| compound | space group | system | theory | remark | result |
|---|---|---|---|---|---|
| L12 Al3Sc(111) / 4 atomic planes of rock-salt TiN(001) / L12 Al3Sc(111) junction | - | stacked bottom to top, 3:10:3 surface unit cells, max. strain 2.3%, parallel close-packed directions, aligned electrodes | LAK + Landauer transport | the same calculation in r2SCAN missed its lab check on sharp joins of pure metals; an idealized interface | resistance-area product 4.76 fΩ m²; average probability of electron reflection 72.1 %; areal Landauer conductance 0.1513 ×10¹⁵ S/m² |
| cubic GaP | F-43m | arsenic on a gallium site at an antiphase domain boundary lying on (110), after a lateral shift from the ideal structure, charge state 0 | r2SCAN (VASP) | - | Bader charge on As at the site closest to the fault plane 0.1 e; minimum As–P separation for the site nearest the fault plane 2.397 Å; As off-site displacement (site nearest the fault plane) 0.20 Å; Bader charge of As far from the fault 0.4 e; shortest As–P bond length far from the fault 2.502 Å; off-center displacement of As far from the fault 0.00 Å |
| V_OH defect (one H inside an O vacancy) in a-In-Ga-Zn-O with In:Ga:Zn = 3:1:1 | - | q = -1, H–Zn = 1.63 Å, H–In = 1.77 Å, nearest O at 2.36 Å from H | r2SCAN | a learned potential made the glass; this method's wavenumbers just missed their lab check | wavenumber of the stiffest harmonic H mode 2003 cm^-1; Bader net charge on hydrogen -0.45 e |
| gaseous MgCl(NEt2) | - | name: chloro(diethylamido)magnesium | PBE0-D3(BJ)//ωB97X-D3(BJ) | not checked against measurements | first vertical ionization energy 7.52 eV; ionization energy (adiabatic) 7.26 eV; EA_ad 0.64 eV; VDE of the anion 1.61 eV |
| conversion of surface-bound IrF$_6$ and BH$_2$ into surface-bound IrF$_5$ and BH$_2$F on Ir(211) | - | - | harmonic transition-state theory on r2SCAN+rVV10//rev-vdW-DF2 | the same calculation in rev-vdW-DF2 missed its lab check on barriers; DFT didn't follow the whole path; further bonds break past the saddle | log10 of the forward rate constant in s⁻¹ at 200 °C, per site at unit coverages 7.7; log10 of the forward rate constant in s⁻¹ at 300 °C, per site at unit coverages 8.6; log10 of the forward rate constant in s⁻¹ at 400 °C, per site at unit coverages 9.3 |
| zircon (ZrSiO$_4$) | - | substitutional Ir on the Zr site (IrZr) | r2SCAN | - | closest iridium–oxygen distance, charge state -1 2.04 Å; distance of the Ir atom from the lattice site, charge -1 0.46 Å; closest iridium–oxygen distance, charge state -3 2.07 Å; distance of the Ir atom from the lattice site, charge -3 0.70 Å |
| aqueous cleavage of the B-N bond of B(OH)2-NHBH2 (a cluster model of boron nitride) by HF2⁻ | - | associative pathway, 3 additional explicit waters, etchant concentration 1 mol/L | DLPNO-CCSD(T)/CBS//B3LYP-D4 plus ωB97M-V/SMD solvation | this method missed its lab check | Gibbs free energy of activation ΔG‡ at 25 °C for the greatest climb from the reactants or any previously reached minimum 67.4 kJ/mol; common logarithm of the transition-state theory (TST) rate per bond per second in 1 molar etchant at 25 °C 1.0 |
| strontium-doped ZrO$_2$ in the polar Pca2_1 phase, Sr on 3.12% of cation sites with compensating V_O on 1.56% of O sites | - | single-domain (111) epitaxial film at -2% in-plane biaxial strain, single Zr$_{31}$SrO$_{63}$ SQS, 1 ∥ long axis, 3 ∥ polarization defined relative to the fluorite phase | LDA | not checked against measurements | piezoelectric charge constant d$_{33}$,f of a clamped film, perpendicular to the film plane -4.50 pm/V |
| InGaZnO$_4$ (amorphous) | - | O atom (neighbours Zn at 1.94 Å (which has 4 O), Zn at 2.08 Å (6 O), In at 2.10 Å (6 O), Zn at 2.13 Å (5 O)), undefected host, quenched structure no. 7, broadening width 1 eV, energies corrected to reproduce the experimental peak in ZnO | r2SCAN with half a core hole | such values missed their lab check; a learned potential made the glass | oxygen K-edge XAS onset (0.25 Mb cross-section threshold) 531.39 eV; absorption-weighted mean photon energy ⟨E⟩ at the O K edge from 528 to 548 eV 538.82 eV; location of the 1st of 3 maxima in the O K-edge absorption cross-section 533.6 eV; O K-edge absorption peak energy (2nd of 3 peaks) 535.6 eV; energy of the 3rd of 3 absorption maxima at the oxygen K edge 541.3 eV |
| Se vacancy with added O near the interface of amorphous HfO2 on monolayer WSe2 | - | interface 1, 1.6 Å deep in the monolayer WSe$_2$ | HISS | one site in one model; one charge is only metastable; the same calculation in HSE06 missed its lab check | E$_t$ − E$_V$ (0/-2, ML WSe$_2$) 2.06 eV |
| gas-phase reaction PCl3 + H2O → PCl2(OH) + HCl | - | - | ωB97M(2)//PBE0-D3(BJ) | not checked against measurements; the barrier from the reactants' complex may be much higher | single-step enthalpy barrier at 298 K from separated reactants 182.8 kJ/mol |
| Rh(CH$_2$CHCH$_2$)$_2$(ads) → Rh(CH$_2$CHCH$_2$)(ads) + CH$_2$CHCH$_2$(ads) on Rh(111) | - | - | r2SCAN+rVV10//rev-vdW-DF2 | this method puts whole depositions too far uphill; the slab's lower magnetic state isn't used | Δ$_r$E for separately adsorbed species -0.17 eV |
| one carbon atom per cell adsorbed on Si-terminated fluorite CoSi$_2$(111) | - | termination with the outermost layer 0.77 Å above the (Co) layer beneath it, 147 Å² surface supercell | r2SCAN + Boltzmann transport | this method missed its lab check on pure metals | 1 - p (0 for a specular surface) 0.533; dρ/d(1/t) per surface in the thick-film limit 10.07 μΩ cm nm; defect cross-section for diffuse scattering 32.3 Å²; Δ(ρt) relative to the clean surface, per defect per nm² 6.09 μΩ cm nm |
| Si2ON2 | Cmc21 | La on Si's site | HSE06 | the carriers may be the host's own; less sure for a partly filled d or f shell; the host's gap may be too narrow; not checked against measurements | (0/-) acceptor level above the valence band 1.90 eV; (0/-) acceptor level below the conduction band 4.70 eV; (-/3-) transition level above the valence band 6.13 eV; (-/3-) transition level below the conduction band 0.47 eV |
| gaseous MoBr4 | - | name: molybdenum tetrabromide | ωB97X-D3(BJ) | - | ZPE 0.099 eV; lowest harmonic wavenumber ν̃_min 61 cm^-1; highest harmonic frequency 341 cm^-1 |
| h-BN-like AlN with 6.25% B substitution on the cation sublattice, layers constrained to be planar | - | fully relaxed, single Al$_{45}$B$_3$N$_{48}$ SQS | r2SCAN+rVV10 | - | mean Al charge state from Bader partitioning, positive for electron loss 2.52 e; mean B charge state from Bader partitioning, positive for electron loss 2.25 e; mean N charge state from Bader partitioning, positive for electron loss -2.51 e |
| non-crystalline In–Ga–Zn oxide with [In]:[Ga]:[Zn] = 5:1:6 | - | O atom (neighbours Ga at 1.89 Å (which has 4 O), Zn at 2.04 Å (4 O), In at 2.13 Å (6 O), In at 2.44 Å (6 O)), undefected host, quenched structure no. 1, broadening width 1 eV, energies corrected to reproduce the experimental peak in ZnO | r2SCAN with a full core hole | such values missed their lab check; a learned potential made the glass | oxygen K-edge XAS onset (0.25 Mb cross-section threshold) 532.16 eV; absorption-weighted mean photon energy ⟨E⟩ at the O K edge from 528 to 548 eV 538.41 eV; location of the 1st of 3 maxima in the O K-edge absorption cross-section 534.2 eV; O K-edge absorption peak energy (2nd of 3 peaks) 537.2 eV; energy of the 3rd of 3 absorption maxima at the oxygen K edge 543.6 eV |
| CF2 adsorbed on α-cristobalite SiO2(101) with 4.9 single silanols per nm² | - | coverage 0.61 per nm², intact | CCSD(T)-corrected RPA+rSE//r2SCAN+rVV10 | not checked against measurements; at best metastable, as a reacted form is lower in r2SCAN+rVV10 | adsorption energy, defined as E(adsorbate/surface) − E(surface) − E(free adsorbate) -0.32 eV |
| vacuum-separated Hf$_{0.5}$Zr$_{0.5}$O$_2$ (111) slab containing 5 cation planes and constructed from the non-centrosymmetric orthorhombic structure (space group Pca2_1) | - | spontaneous polarization along c, Hf and Zr on alternating atomic planes, 2:1 F-for-O exchange, 2 O replaced per 45 Å² of each surface | r2SCAN+rVV10 | not checked against measurements | average M–O_4c bond length on the negative polar face 2.19 Å; mean Bader charge on O atoms coordinated to 4 cations on the negatively poled surface -1.35 e |
| amorphous Ga-Zn oxide (Ga:Zn = 1:2) | - | O vacancy (charge +1; the missing O was bonded to 4 Zn; nearest metals Zn at 1.7 Å, Zn at 1.7 Å, Zn at 2.2 Å, Zn at 3.2 Å and Zn at 3.3 Å) | HSE06 on r2SCAN geometries | not checked against measurements; a learned potential made the glass; the structure isn't a minimum in HSE06; this form is never the stable one in HSE06 | overall ESR hyperfine broadening from In, Ga and H nuclei (standard deviation σ) 1.9 mT; root-mean-square width of the entire electron spin resonance spectrum arising from indium, gallium and hydrogen hyperfine interactions (neglecting the nucleus that broadens it most) 0.9 mT; fractional spin participation ratio in a supercell of approximately 160 atoms 0.044 |
| dissociative electron attachment to gas-phase VOF$_3$ yielding F⁻ and VOF$_2$ | - | - | B2GP-PLYP-D3(BJ)//ωB97X-D3(BJ) | not checked against measurements | 0 K thermochemical threshold energy 1.89 eV |
| the reaction C2H4* → 2 CH2* on Si-terminated MnP-type RhSi(011) (axes b < a < c) | - | - | harmonic transition-state theory on RPBE//rev-vdW-DF2 | - | log10 of the forward rate constant in s⁻¹ at 200 °C -6.9; log10 of the forward rate constant in s⁻¹ at 300 °C -3.4; log10 of the forward rate constant in s⁻¹ at 400 °C -0.9; log10(k$_{rev}$/s⁻¹) at 300 °C, per site at unit coverages 2.6; reactive sticking coefficient at 300 °C (log10) -16.2 |
| non-crystalline In–Ga–Zn oxide with [In]:[Ga]:[Zn] = 2:1:2 | - | O atom (bonded to 2 In and 2 Zn; to 1 In and 2 Zn without the defect; 2.83 Å from the defect) at an O vacancy holding one H (charge -1; as H on metal; the missing O was bonded to 2 In and 2 Zn; nearest metals In at 2.2 Å, In at 2.2 Å, Zn at 2.5 Å, Zn at 2.9 Å and Zn at 3.0 Å) | r2SCAN | not checked against measurements; a learned potential made the glass; it may ionize in a larger cell; metals trap two of the electrons, and in HSE06 such forms are almost never as stable as charge +1; includes a lasting rearrangement of the glass; without the cell's charged background, about 0.2 eV higher per unit of positive charge; with the core hole its sign may differ | initial-state O 1s core-level binding energy shift relative to the O average in the defect-free film 0.36 eV; defect-induced initial-state shift in the O 1s binding energy of the same atom 0.46 eV |
| CuAu-ordered GaAlAs$_2$ | P-4m2 | Ti at an interstitial site ($\mathrm{Ti_{i}}$), ordered phase of the alloy | r2SCAN with HSE06 band edges | a lower state may be missing; less sure for a partly filled d or f shell | (2+/+) double donor level above the valence band 0.55 eV; (2+/+) double donor level below the conduction band 1.29 eV |
| β-Si$_3$N$_4$ | - | substitutional Rh on the Si site (RhSi), spin-polarized, total moment 1 μB at charge state -4 and 0 μB at charge state -5 | DD-r2SCAN | an unsure charge correction; such values missed their lab check | Franck–Condon relaxation energy in charge state -4 after a vertical transition from charge state -5 0.91 eV; Huang–Rhys factor for lattice relaxation after the charge-state change -5 → -4, evaluated in charge state -4 23; effective vibrational energy ħΩ of the charge -4 state along the -4/-5 configuration coordinate 32 meV; Franck–Condon relaxation energy in charge state -5 after a vertical transition from charge state -4 1.06 eV; Huang–Rhys factor for lattice relaxation after the charge-state change -4 → -5, evaluated in charge state -5 21; effective vibrational energy ħΩ of the charge -5 state along the -4/-5 configuration coordinate 43 meV |
| gaseous MoO2I | - | - | ωB97M-V//ωB97X-D3(BJ) | - | ground-state spin multiplicity 2 |
| imidazole adsorbed on bare RuO2(110) | - | coverage 0.85 per nm², intact | vdW-DF2 | the same calculation in r2SCAN+rVV10 missed its lab check | adsorption energy, defined as E(adsorbate/surface) − E(surface) − E(free adsorbate) -1.88 eV |
| nitrogen substituting for oxygen in amorphous indium gallium zinc oxide (In:Ga:Zn = 10:1:1) | - | O site originally coordinated by three In atoms at 2.09, 2.15 and 2.18 Å | HSE06 | a learned potential made the glass; not checked against measurements, and a related check on crystals missed; a single hole may be bound too weakly; one site in one model | effective correlation energy U 0.35 eV |
| Ar + Sb system (two neutral atoms in free space) | - | lowest-energy state found, zero impact parameter, as a function of c.m. collision energy | scalar-relativistic CCSD(T) | not checked against measurements | distance of closest approach at 1 eV 2.674 Å; distance of closest approach at 3 eV 2.198 Å; distance of closest approach at 10 eV 1.768 Å; distance of closest approach at 30 eV 1.459 Å; distance of closest approach at 100 eV 1.132 Å; distance of closest approach at 300 eV 0.844 Å |
| hcp Ru(0001) / 7 atomic planes of Ta-terminated WC-type TaN(0001) / hcp Ru(0001) junction | - | stack listed bottom to top, 16:13:16 surface unit cells, maximum strain 1.4%, twist between close-packed rows of successive crystals 14° then 14° | RPBE | the same calculation in r2SCAN missed its lab check; an idealized interface | work of adhesion between the TaN and the upper Ru 4.82 J m⁻² |
| adsorbed AlHCl$_2$ on Al-terminated Al$_3$Ti(110) | - | - | RPBE//rev-vdW-DF2 | the same calculation in rev-vdW-DF2 missed its lab check | energy of adsorption (negative = exothermic) -1.27 eV; reaction energy of formation from solid aluminum, gaseous HCl and gaseous H$_2$ -2.89 eV |
| AlN | - | vacancy on the Al sublattice (VAl), charge -3, atom: Al with 4 N at 1.78 to 1.92 Å, 3.1 Å from the defect | r2SCAN | - | ground-state Bader charge of Al 2.40 e; change in Al Bader charge relative to the perfect crystal 0.00 e |